Calculated properties

- half-Heusler MgAuSn: LAK (remark: not checked against measurements) Sharvin conductance per unit area through the (001) plane 0.632 ×10¹⁵ S/m², Sharvin conductance per unit area through the (110) plane 0.616 ×10¹⁵ S/m², Sharvin conductance per unit area through the (111) plane 0.640 ×10¹⁵ S/m², ballistic conductance per area, mean over all planes 0.630 ×10¹⁵ S/m²
- cubic LiPt₂ [Fd3̄m], r2SCAN structure: DFT (PBEsol) Sharvin conductance per unit area through the (001) plane 0.596 ×10¹⁵ S/m², Sharvin conductance per unit area through the (110) plane 0.592 ×10¹⁵ S/m², Sharvin conductance per unit area through the (111) plane 0.547 ×10¹⁵ S/m²